With PBEsol ΔSCF on r2SCAN+rVV10 geometries, we obtain for a C atom (in C5H7CuO2; bonded to O and 2 C, and to W of the surface) of the adsorbed product of the step Cu(acac)2 → Cu(acac)* + acac* on adsorbate-free W (110) facet (adsorbed at a surface density of 0.88 × 10¹⁴ per cm²) (remark: not checked against measurements; the product may have lower forms) a shift in C 1s core ionisation energy (binding energy plus adsorbate-free surface work function) relative to carbon attached to 4 H in CH4 gas of -0.82 eV.
Calculations on an ordered monolayer of the carboxylic acid C12H25NO2 (R-COOH → RCOO* + H*, R = 11-aminoundecyl, H* on a surface anion) on bare anatase TiO2(101) (2.58 molecules per nm², 1 per cell) with optB88-vdW on rev-vdW-DF2 geometries (remark: not checked against measurements) yield a grafting energy per molecule from the vapour onto the ungrafted surface (favourable when negative) of -2.67 eV.